First-principles data

| formula | symmetry | case | theory | remark | result | expt. |
|---|---|---|---|---|---|---|
| Cd₂Hg₂S₃Te | Pm | - | SCAN | - | theoretical gap between filled and empty levels 0.000 eV | - |
| ZrSn₂S₅Se | Cm | chlorine incorporated on the sulfur sublattice (site 2 of 5), 1 in 15 | HLE17 | - | theoretical widest gap near the Fermi level 0.629 eV; theoretical gap between filled and empty levels 0.000 eV | - |
| Mg₆SeS₂Te₃ | P31m | - | PBEsol | - | theoretical band gap 1.53 eV | - |
| UAg₂Tl₂Se₄ | C2/m | - | BEEF-vdW | - | net moment 0.22 μB/atom | - |
| Ta5Nb6Pd | Immm | - | r²SCAN | - | density of states within about 0.4 eV of the Fermi level 0.975 states/eV per atom | - |
| Sr₄Zn₄BiAs₃F₄ | I4mm | - | HSE06 | - | energy of formation -1.96 eV/atom | - |
| MgLa₂Pt₂Al₃ | Cm | (0 1 0) surface plane, 8.7 Å film | HSE06 | - | theoretical band gap 0.00 eV | - |
| Ta₂Pd | Fmmm | (0 0 1) surface plane, 12.8 Å film | HSE12 | doubtful: it includes the strain energy of another functional's geometry | surface energy 3.71 J/m2 | - |
| Mg₂Si | P6̄2m | (101̄0) surface plane, 12.2 Å film | mTASK | - | theoretical band gap 0.00 eV | bulk Mg2Si (cubic, Fm-3m): band gap 0.77 eV |
| clinopyroxene CaZnGe₂O₆ | - | (0 0 1) surface plane, 10.5 Å film | r²SCAN | - | ionization energy 6.51 eV | - |
| Ni₆SnTe₂ | I4mm | (1 0 0) surface plane, 7.5 Å film | optB88-vdW | - | density of states within about 0.2 eV of the Fermi level 0.826 states/eV per atom | - |
| Rh₂Pd | P3̄m1 | (0001) surface plane, 6.6 Å film | r²SCAN | - | mean distance to the nearest neighbour 2.686 Å; distance between the film's outermost nuclei 4.364 Å; shortest distance between two atoms 2.686 Å | - |
| Ta₃Nb₈ | C2/m | - | PET-OMat-S (machine-learned potential) | without LO-TO splitting | top optical phonon 191 cm-1 | - |
| NaCd₄As₃ | R3̄m | bismuth incorporated on the cadmium sublattice (4-fold site), 1 in 16 | r2SCAN-L | - | density of states within about 0.4 eV of the Fermi level 0.150 states/eV per atom | - |
| CsAlSe2 | Ama2 | (110) surface, 8.3 Å film | HSE06 | - | surface energy 0.41 J/m2 | - |
| Ga₃AlAs₂Sb₂ | C2 | neutral aluminum-on-antimony antisite defect, 48-atom cell, from the pure elements | r²SCAN | doubtful | defect formation energy 2.03 eV | - |